Calculated properties

Hf₆RuGa₂ (P6̄2m), V_Hf[0] (14-fold site), simulation box of 27 atoms; SCAN; average DOS within approximately ±0.4 eV of the Fermi level 0.898 states/eV per atom
Sc₄IrPd₃ (P4/mmm), V_Sc[0] (next to 8 Pd and 6 Sc), 32-atom supercell, referenced to the pure elements; r2SCAN (remark: doubtful); ΔE_f 2.4 eV